First-principles data

formula & space group & case & theory & remark & result \\
\hline
amorphous InGaZnO4 & - & O atom (of a hydroxyl; neighbours Zn at 2.04 Å (which has 5 O), Ga at 2.17 Å (6 O), In at 2.32 Å (6 O); H at 0.986 Å; 0.99 Å from the defect) at interstitial H (charge +1; as a hydroxyl; nearest metals Zn at 2.2 Å, In at 2.6 Å, Ga at 2.7 Å, In at 2.8 Å and Ga at 2.9 Å), 1 eV smearing, energy calibration from the experimental ZnO peak position & r²SCAN with half a core hole & such values missed their lab check; a learned potential made the glass & oxygen K-edge XAS onset (0.25 Mb cross-section threshold) 533.60 eV; O K-edge XAS centroid (528–548 eV) 539.85 eV; oxygen K-edge absorption peak energy (1st of 2 peaks) 537.2 eV; absorption peak position E_peak at the O K edge (peak 2 of 2) 540.3 eV \\
gas-phase reaction HfBr4 + H2O → HfBr3(OH) + HBr & - & - & PBE0-D3(BJ) & not checked against measurements & enthalpy of reaction at 298 K 15.7 kJ/mol; entropy of reaction at 298 K and 1 bar 22 J/(mol K) \\
single gas-phase pair of neutral Sb and La atoms & - & lowest electronic state found, head-on collision, vs. center-of-mass energy & scalar-relativistic CCSD(T) & not checked against measurements & minimum internuclear distance at a collision energy of 1000 eV 0.746 Å; minimum internuclear distance at a collision energy of 3000 eV 0.536 Å \\
In-Zn-O in the amorphous phase (In:Zn at. ratio 1:2) & - & O atom (bonded to 2 In and 1 Zn; to 3 In and 1 Zn without the defect; 3.21 Å from the defect) at an O vacancy (charge +2; the missing O was bonded to 3 In and 1 Zn; nearest metals In at 2.3 Å, Zn at 2.5 Å, In at 2.7 Å, In at 3.2 Å and In at 3.3 Å) & LAK on r²SCAN geometries & such values missed their lab check; a learned potential made the glass & C_Q (e²qQ/h) of ¹⁷O 4.05 MHz \\
YAl3N4 & Cm & Mn on Y's site, an ordered alloy & HSE06 hybrid DFT & this method missed its lab check on levels & free-to-bound emission linewidth at 300 K (hole capture in charge state -1) 0.60 eV \\
vapor-phase elimination of atomic H from SiH2(CO) to give SiH(CO) & - & - & r²SCAN-D4//ωB97X-D3(BJ) & not checked against measurements & bond dissociation energy at 0 K 2.84 eV \\
In-Ga-O in the amorphous phase (In:Ga at. ratio 1:2) & - & In atom (bonded to 5 O; 2.67 Å from the defect) at an O vacancy holding one H (charge -1; as H on metal; the missing O was bonded to 2 In and 2 Ga; nearest metals Ga at 1.9 Å, Ga at 2.4 Å, In at 2.5 Å, In at 2.6 Å and In at 2.7 Å) & r2SCAN meta-GGA & such values missed their lab check, which had only other elements; a learned potential made the glass; metals trap two of the electrons, and in HSE06 such forms are almost never as stable as charge +1 & ¹¹⁵In NMR quadrupolar coupling parameter C_Q 474 MHz; ηQ 0.65 \\
otherwise H-covered silicon(001)-2×1, strained by −3.0% in-plane & - & reaction Cl* + H* → HCl(g) (recombinative desorption) at neighbouring atoms of two dimers in one row (Si-Cl and Si-H), 2.22 nm² surface cell & transition-state theory on HSE06-D3(BJ)//r²SCAN+rVV10 with a ωB97M-V cluster correction & r2SCAN+rVV10 missed its lab check on barriers; a state with two lone dangling bonds may have a lower, spin-polarized form; the products lie above the transition state; the saddle may be that of another motion & log10 of the rate coefficient for crossing the barrier, in s⁻¹, at 400 °C -8.8; log10 of the rate coefficient for crossing the barrier, in s⁻¹, at 600 °C -3.4; log10 of the rate coefficient for crossing the barrier, in s⁻¹, at 800 °C 0.0; log10 of the rate coefficient for crossing the barrier, in s⁻¹, at 1000 °C 2.3 \\
Ca-doped ZnO (P63mc, 2.78% of Zn sites substituted, 1.2×10²¹ cm⁻³) & - & neutral dopants on a regular lattice, r2SCAN cell of the dopant-free crystal, SOC off & LAK on r²SCAN geometries & not checked against measurements & Ω_cell × rms electron–dopant matrix element Mkk′ for k and k′ 0.60 Å⁻¹ apart at 1.05 eV from the band edge 43 eV Å³ \\
3C-SiC (space group F-43m) doped with 1.8×10²¹ cm⁻³ Bi occupying 3.7% of the C sites & - & neutral dopants on a regular lattice, r2SCAN cell of the dopant-free crystal, SOC off & HSE06 on r²SCAN geometries & not checked against measurements & Fermi energy EF above the conduction-band minimum (CBM) 0.649 eV \\
bare Ru(0001) & - & (ethylcyclopentadienyl)(pyrrolyl)ruthenium adsorbed on a full inhibitor layer of (dimethylamino)trimethylsilane (bound by SiMe3(NMe2) → SiC5H14N* + ½ H2; 1.9 per nm²), less one molecule per cell,, 1.57 nm² cell & transition-state theory on r²SCAN+rVV10 & not checked against measurements; with estimated vibrations & Arrhenius activation energy of molecular desorption at 250 °C 2.28 eV; log10 of the desorption prefactor of the molecularly adsorbed species in s⁻¹ at 250 °C 18.1; log10[k_des,mol (s⁻¹)] at 150 °C -9.1; log10[k_des,mol (s⁻¹)] at 250 °C -3.9; log10[k_des,mol (s⁻¹)] at 350 °C -0.3 \\
clean monoclinic HfO2(-111) surface & - & ligand transfer O* + PCl3 → O-PCl2* + Cl*, which hands Cl to a top Hf atom (originally bonded to 6 O), 1.31 nm² surface cell & rev-vdW-DF2//r²SCAN+rVV10 & not checked against measurements; the ligand ends on another atom & activation barrier relative to the adsorbed state 0.04 eV; relative energy of the transition state, with the separated reactants as zero -0.85 eV; activation energy of the reverse reaction 1.60 eV; effective activation energy Ea,eff (largest uphill climb from any state to a later one) 0.04 eV \\